diamond cubic Si, Au at a substitutional site paired with B at a substitutional site, charge +1, spin 1/2, about C3v symmetry, nucleus: Si with 3 Si at 2.35 to 2.37 Å and 1 Au at 2.51 Å, 4.09 Å from the atom with the most spin, mean of 3 alike by DD-PBE0 on HSE06 geometries (remark: sensitive to the k-mesh) → net spin on the atom (in its Voronoi cell) 0.039 electrons